Computed values

CaBi(BO3)2 (space group R-3) was studied in r²SCAN shifted to the HSE06 gap, where its real part of the refractive index at 589 nm with the electric field perpendicular to c equals 3.25 and its refractive index nc at 589 nm equals 2.11.
WO2F (space group C2/c) was studied in r²SCAN+U shifted to the HSE06 gap, where its RI at 589 nm equals 1.95.
Within r²SCAN+U+rVV10 shifted to the HSE06 gap, CrH2Br6 (space group C2/c) is found to have a real part of the refractive index for E ∥ b at 589 nm of 2.09, a refractive index n for 589 nm light polarised at 28° to the c axis of 2.17 and a refractive index n at 16° from [100] (λ = 589 nm) of 2.57.
C10H16Cl5Cu3N4Se2 (space group C2/c) was studied in r²SCAN+rVV10 shifted to the HSE06 gap, where its RI at 589 nm equals 1.70.
Within r²SCAN+rVV10 shifted to the HSE06 gap, LiSc2I6 (space group P-1) is found to have a RI at 589 nm of 1.52.
Na3Ca2TcO6 (space group C2/m) was studied in r²SCAN shifted to the HSE06 gap, where its RI at 589 nm equals 1.19.
Ba2NpVO6 (space group Fm-3m) was studied in r²SCAN shifted to the HSE06 gap, where its RI at 589 nm equals 3.85.
CoW2Cl10 (space group Cc) was studied in r²SCAN+U+rVV10 shifted to the HSE06 gap, where its refractive index n for 589 nm light polarised at 22° to the c axis equals 2.18, its real part of the refractive index for E ∥ b at 589 nm equals 2.30 and its refractive index n at 34° from [100] (λ = 589 nm) equals 2.55.